With HSE06-D3(BJ)//r2SCAN+rVV10, we obtain for the ligand transfer F* + WCl6 → Cl* + WFCl5, which hands Cl to a top Si atom (originally bonded to 3 O and 1 F) on low-cristobalite SiO$_{2}$(101) with 4.9 F per nm² (simulation cell with a 1.63 nm² cross-section parallel to the surface) (remark: r2SCAN+rVV10 missed its lab check on barriers) an intrinsic activation energy (relative to the adsorbed reactant) of 1.94 eV, a saddle-point energy relative to the separated reactants of 1.39 eV, a reverse barrier from the adsorbed products of 1.65 eV and a highest overall barrier between any state and a later state, with the desorption step counted of 1.94 eV.